| crystal | symmetry | case | method | result |
|---|---|---|---|---|
| beta-trisilicon tetranitride | No. 176 | +2% equibiaxial strain in (0001), other strain components zero | GGA-PBE | nearest-neighbor distance averaged over all atoms 1.765 Å; shortest Si nearest-neighbour distance 1.764 Å; d_max from Si to its first coordination shell 1.775 Å |
| MoNbS4 | - | isolated sheet | GGA-PBEsol | nearest-neighbor distance averaged over all atoms 2.409 Å; vertical height h between the lowest and highest atoms 3.115 Å; a-axis length 3.233 Å; lattice parameter b 5.609 Å; average distance from the Nb site to its 6 nearest neighbors 2.442 Å |
| RuCoNiSi6 | P3m1 | +0.75% shear strain between [11-20] and [0001] | GGA-PBEsol | nearest-neighbor distance averaged over all atoms 2.319 Å; shortest Si nearest-neighbour distance 2.264 Å; d_max from Si to its first coordination shell 2.912 Å |
| hexagonal Mg3Au | No. 194 | +1.6% equibiaxial strain in (0001), other strain components zero | GGA-PBE | nearest-neighbor distance averaged over all atoms 2.772 Å; shortest Mg nearest-neighbour distance 2.761 Å; d_max from Mg to its first coordination shell 3.133 Å |
| Hf3S4Se2 | - | isolated sheet, biaxially strained in plane by -0.75% | r²SCAN | nearest-neighbor distance averaged over all atoms 2.559 Å; vertical height h between the lowest and highest atoms 3.049 Å; shortest S nearest-neighbour distance 2.528 Å; d_max from S to its first coordination shell 2.546 Å |
| cubic aluminium phosphide | - | with the lattice vectors of GaP | GGA-PBE | nearest-neighbor distance averaged over all atoms 2.383 Å; average distance from the Al site to its 4 nearest neighbors 2.383 Å |
| Si6C5Ge | Cm | +1.5% shear strain between [100] and [010] | GGA-PBE | nearest-neighbor distance averaged over all atoms 1.931 Å; shortest Si nearest-neighbour distance 1.859 Å; d_max from Si to its first coordination shell 2.029 Å |
| tetragonal TaNbPt6 | No. 123 | with the lattice vectors of TaNbCo6 | GGA-PBE | nearest-neighbor distance averaged over all atoms 2.568 Å; average distance from the Pt site to its 12 nearest neighbors 2.568 Å |
| Mg2CdZnO4 | P3m1 | +6.75% shear strain between [1-100] and [0001] | GGA-PBEsol | nearest-neighbor distance averaged over all atoms 1.993 Å; shortest Mg nearest-neighbour distance 1.964 Å; d_max from Mg to its first coordination shell 2.003 Å |
| Al2PSb | P-4m2 | +1.2% shear strain between [110] and [001] | GGA-PBEsol | nearest-neighbor distance averaged over all atoms 2.469 Å; shortest P nearest-neighbour distance 2.421 Å; d_max from P to its first coordination shell 2.428 Å |
| monoclinic Li4SiGeO6 | No. 8 | under uniaxial strain of +2.4% in the [001] direction, other dimensions fixed | GGA-PBEsol | nearest-neighbor distance averaged over all atoms 1.763 Å; shortest Si nearest-neighbour distance 1.612 Å; d_max from Si to its first coordination shell 1.703 Å |
| tetragonal rutile vanadium(IV) oxide | - | under uniaxial strain of +2% in the [100] direction, other dimensions fixed | GGA-PBEsol | nearest-neighbor distance averaged over all atoms 1.911 Å; shortest V nearest-neighbour distance 1.911 Å; d_max from V to its first coordination shell 1.943 Å |